Formula; Theory; Remark; Result
Pt3Ga/N-terminated diamond(001); r²SCAN with HSE06 band edges; this method failed its lab check; "n-type SBH 3.23 eV; p-type SBH 2.07 eV"
Pt(111)/HfGeO4(112) (scheelite structure) interface; r²SCAN+rVV10; -; equilibrium interfacial distance d0 1.89 Å
largely disordered AgOs on amorphous ZrO2 with 2 O/nm² between them; r²SCAN; "a learned potential made the glass; this method failed its lab check"; Φm,eff 4.492 eV
SmRh(110) on a CaZn2P2(0001) substrate; r²SCAN+rVV10 with HSE06 band edges; "this method failed a lab check: a barrier's change between two metals on one substrate; 4f levels left out"; "n-type SBH 0.54 eV; p-type SBH 0.96 eV"